compound, case, functional, remark, initial-state O 1s core-level binding energy shift relative to the O average in the defect-free film [eV], "O 1s binding energy shift in the initial-state approximation, relative to the same atom without the defect [eV]"
low-density non-crystalline InGaZnO4 (mass density 5.24 g/cm³), "O atom (bonded to 2 In and 1 Zn; 3.93 Å from the defect) at interstitial H (charge -1; as H on metal; nearest metals In at 1.9 Å, In at 2.1 Å, Ga at 3.1 Å, Zn at 3.3 Å and Zn at 3.5 Å)", DFT (r2SCAN), "not checked against measurements; a learned potential made the glass; usually not the lowest form at this charge; without the cell's charged background, about 0.2 eV higher per unit of positive charge; with the core hole its sign may differ", -0.50, -0.09